## TaSnS2Se2 (#156)
rev-vdW-DF2 results
mean atomic volume: 22.5 Å³/atom